DFT results

compound  case  theory  remark  result
reaction Rh(Me-amd)(CO)2* → Rh(CO)2* + Me-amd* on Rh(111) precovered with 7.6 CO per nm²  1.57 nm² cell, Me-amd: N,N'-dimethylacetamidinate  harmonic transition-state theory on RPBE//rev-vdW-DF2  may be too fast, as any rise to the separated fragments isn't counted; the reactant is unbound in this method, so this means little  log10 of the forward rate constant in s⁻¹ (200 °C) 13.0; log10 of the forward rate constant in s⁻¹ (300 °C) 13.1; log10 of the forward rate constant in s⁻¹ (400 °C) 13.1
reaction Ru(cymene)(tmm)* → Ru(cyclo[C(CH(CH3)2)CHCHC(CH2)CHCH])(tmm)* + H* on Ru(0001) precovered with 10.1 H per nm²  1.59 nm² cell, cymene: p-cymene, tmm: trimethylenemethane  harmonic transition-state theory on optB88-vdW//rev-vdW-DF2  the same calculation in rev-vdW-DF2 missed its lab check on clean surfaces' barriers; the search may have missed a lower arrangement of the layer; may be too fast, as any rise to the separated fragments isn't counted  log10 of the forward rate constant in s⁻¹ (200 °C) 10.1; log10 of the forward rate constant in s⁻¹ (300 °C) 10.6; log10 of the forward rate constant in s⁻¹ (400 °C) 11.0
the reaction Al(dmap)Cl2* → Al(dmap)Cl* + Cl* on Al/Cu-terminated θ-CuAl2(101)  dmap: 1-dimethylamino-2-propoxide  harmonic transition-state theory on r²SCAN+rVV10//rev-vdW-DF2  the same calculation in rev-vdW-DF2 missed its lab check on barriers  log10 of the forward rate constant in s⁻¹ (200 °C) 8.4; log10 of the forward rate constant in s⁻¹ (300 °C) 9.1; log10 of the forward rate constant in s⁻¹ (400 °C) 9.7; log10 of the backward rate constant in s⁻¹ (300 °C, per site at unit coverages) 7.0; log10 of the reaction probability per collision from the gas (300 °C) 0.0
bond cleavage in Si2H6* giving SiH3SiH2* + H* on Si-terminated C54-TiSi2(111) after preadsorption of 15.4 F atoms nm⁻²  1.36 nm² of surface per periodic cell  harmonic transition-state theory on rev-vdW-DF2  this method missed its lab check on clean surfaces' barriers; the surface itself rearranges; the layer rearranges into a lower form than its reference; it may split as it lands; the layer has a lower arrangement that the search missed; counts from the reactant's rearranged layer; the top may be too high, as its layer is in a higher form than the reactant's; may include a further rebuilding of the surface  log10 of the forward rate constant in s⁻¹ (200 °C) -5.3; log10 of the forward rate constant in s⁻¹ (300 °C) -2.4; log10 of the forward rate constant in s⁻¹ (400 °C) -0.4
the reaction Hf(CH3O)(MeCp)2(CH3)(NH3)* → Hf(CH3O)(MeCp)2(CH3)* + NH3* on Hf/N-terminated HfN(100)  -  harmonic transition-state theory on RPBE//rev-vdW-DF2  the barrier may be far too high, as the path may not begin at the reactant's lowest pose; only an estimate, as no saddle converged  log10 of the forward rate constant in s⁻¹ (200 °C) 6.6; log10 of the forward rate constant in s⁻¹ (300 °C) 7.8; log10 of the forward rate constant in s⁻¹ (400 °C) 8.7; log10 of the backward rate constant in s⁻¹ (300 °C, per site at unit coverages) 0.2
SiH3N(CH3)2* → SiH2N(CH3)2* + H* on Si-terminated RhSi(011) (MnP type, b < a < c) with 10.1 F nm⁻² preadsorbed  1.58 nm² of surface per periodic cell  harmonic transition-state theory on RPBE//rev-vdW-DF2  the surface itself rearranges; the layer rearranges into a lower form than its reference; it may split as it lands; the layer has a lower arrangement that the search missed; counts from the reactant's rearranged layer; may include a further rebuilding of the surface; may be too fast, as any rise to the separated fragments isn't counted  log10 of the forward rate constant in s⁻¹ (200 °C) 9.1; log10 of the forward rate constant in s⁻¹ (300 °C) 9.7; log10 of the forward rate constant in s⁻¹ (400 °C) 10.2
SiCl4* dissociation into SiCl3* and Cl* on Si-terminated Mo3Si(110) with 8.9 preadsorbed C atoms per nm²  1.35 nm² of surface per periodic cell  harmonic transition-state theory on optB88-vdW//rev-vdW-DF2  the same calculation in rev-vdW-DF2 missed its lab check on clean surfaces' barriers; the surface itself rearranges; may include a further rebuilding of the surface; a lower path may have been missed  log10 of the forward rate constant in s⁻¹ (200 °C) 6.8; log10 of the forward rate constant in s⁻¹ (300 °C) 7.7; log10 of the forward rate constant in s⁻¹ (400 °C) 8.4; log10 of the reaction probability per collision from the gas (300 °C, if the layer doesn't block it) -3.4
splitting of surface-bound N2H4 into surface-bound NH2NH and H on the iridium (111) surface already carrying 1.2 ethylcyclopentadienyl ligands per square nanometer  1.61 nm² of surface per periodic cell  harmonic transition-state theory on r²SCAN+rVV10//rev-vdW-DF2  the same calculation in rev-vdW-DF2 missed its lab check on clean surfaces' barriers  log10 of the forward rate constant in s⁻¹ (200 °C) 6.1; log10 of the forward rate constant in s⁻¹ (300 °C) 7.1; log10 of the forward rate constant in s⁻¹ (400 °C) 7.8; log10 of the backward rate constant in s⁻¹ (300 °C, per site at unit coverages) 5.0
reaction Ru(chd)(CO)3* → Ru(CO)3* + chd* on Al/Ru-terminated RuAl(110)  chd: 1,3-cyclohexadiene  harmonic transition-state theory on r²SCAN+rVV10//rev-vdW-DF2  the same calculation in rev-vdW-DF2 missed its lab check on barriers; a lower path, on which other bonds change too, may exist; the barrier may be far too high, as the path may not begin at the reactant's lowest pose; DFT didn't follow the whole path; the slab's lower magnetic state isn't used  log10 of the forward rate constant in s⁻¹ (200 °C) -6.3; log10 of the forward rate constant in s⁻¹ (300 °C) -2.9; log10 of the forward rate constant in s⁻¹ (400 °C) -0.6; log10 of the backward rate constant in s⁻¹ (300 °C, per site at unit coverages) -8.5; log10 of the reaction probability per collision from the gas (300 °C) 0.0
reaction Al(C2H5)(MeCp)* → Al(MeCp)* + C2H5* on Al-terminated D023-ZrAl3(110)  -  harmonic transition-state theory on RPBE//rev-vdW-DF2  -  log10 of the forward rate constant in s⁻¹ (200 °C) 10.8; log10 of the forward rate constant in s⁻¹ (300 °C) 11.1; log10 of the forward rate constant in s⁻¹ (400 °C) 11.4; log10 of the backward rate constant in s⁻¹ (300 °C, per site at unit coverages) 7.2
dissociation of adsorbed H2 into 2 adsorbed H on Al/Ir-terminated IrAl(110) precovered with I at 4.9 atoms/nm²  1.02 nm² of surface per periodic cell  harmonic transition-state theory on optB88-vdW//rev-vdW-DF2  the same calculation in rev-vdW-DF2 missed its lab check on clean surfaces' barriers; it may split as it lands  log10 of the forward rate constant in s⁻¹ (200 °C) -1.3; log10 of the forward rate constant in s⁻¹ (300 °C) 0.7; log10 of the forward rate constant in s⁻¹ (400 °C) 2.1
reaction Ni(dmap)2* → Ni(dmap)* + dmap* on Ni/Si-terminated NiSi(111) precovered with 2.6 H per nm²  1.54 nm² cell, dmap: 1-dimethylamino-2-propoxide  harmonic transition-state theory on r²SCAN+rVV10//rev-vdW-DF2  the same calculation in rev-vdW-DF2 missed its lab check on clean surfaces' barriers; may be too fast, as any rise to the separated fragments isn't counted  log10 of the forward rate constant in s⁻¹ (200 °C) 8.0; log10 of the forward rate constant in s⁻¹ (300 °C) 8.9; log10 of the forward rate constant in s⁻¹ (400 °C) 9.5; log10 of the reaction probability per collision from the gas (300 °C, if the layer doesn't block it) 0.0
HCOOH* → COOH* + H* over Mo(110) carrying 1.1 PhMe/nm²  1.75 nm² of surface per periodic cell  harmonic transition-state theory on r²SCAN+rVV10//rev-vdW-DF2  the same calculation in rev-vdW-DF2 missed its lab check on clean surfaces' barriers; the barrier may be too high, as the path starts above the reactants' lowest state  log10 of the forward rate constant in s⁻¹ (200 °C) 10.9; log10 of the forward rate constant in s⁻¹ (300 °C) 11.4; log10 of the forward rate constant in s⁻¹ (400 °C) 11.8; log10 of the backward rate constant in s⁻¹ (300 °C, per site at unit coverages) 4.7
Ni(tmeda)(C2H5)Cl* + H* -> Ni(tmeda)Cl* + C2H6* on the (111) surface of nickel  tmeda: tetramethylethylenediamine  harmonic transition-state theory on rev-vdW-DF2  this method missed its lab check on barriers; the barrier may be far too high, as the path may not begin at the reactant's lowest pose; only an estimate, as no saddle converged; further bonds break past the saddle  log10 of the forward rate constant in s⁻¹ (200 °C, per site at unit coverages) 7.3; log10 of the forward rate constant in s⁻¹ (300 °C, per site at unit coverages) 8.4; log10 of the forward rate constant in s⁻¹ (400 °C, per site at unit coverages) 9.2; log10 of the backward rate constant in s⁻¹ (300 °C, per site at unit coverages) 0.5
reaction Al(CH3)(Cp)* → Al(Cp)* + CH3* on Al/Cu-terminated η2-CuAl(001) (axes b < c < a)  -  harmonic transition-state theory on RPBE//rev-vdW-DF2  -  log10 of the forward rate constant in s⁻¹ (200 °C) 12.4; log10 of the forward rate constant in s⁻¹ (300 °C) 12.7; log10 of the forward rate constant in s⁻¹ (400 °C) 13.0; log10 of the backward rate constant in s⁻¹ (300 °C, per site at unit coverages) 6.4
reaction Ni(dmap)2* → Ni(dmap)* + dmap* on Al/Ni-terminated NiAl(110) precovered with 12.2 Al per nm²  1.64 nm² cell, dmap: 1-dimethylamino-2-propoxide  harmonic transition-state theory on optB88-vdW//rev-vdW-DF2  the same calculation in rev-vdW-DF2 missed its lab check on clean surfaces' barriers; the saddle is mainly another motion than the bond's breaking; may be too fast, as any rise to the separated fragments isn't counted; DFT didn't follow the whole path; further bonds break past the saddle  log10 of the forward rate constant in s⁻¹ (200 °C) 11.8; log10 of the forward rate constant in s⁻¹ (300 °C) 12.0; log10 of the forward rate constant in s⁻¹ (400 °C) 12.2; log10 of the reaction probability per collision from the gas (300 °C) 0.0